1. monoclinic ZrO2 (P21/c), interstitial N, charge +2, spin 1/2, about C1 symmetry, nucleus: Zr with 7 O at 2.02 to 2.26 Å and 1 N at 2.61 Å, 2.61 Å from the atom with the most spin: hybrid DFT (HSE06) (remark: the isotropic part is numerically unsure by about 3 MHz; the isotropic part lacks core polarization) a_iso(⁹¹Zr) -8.47 MHz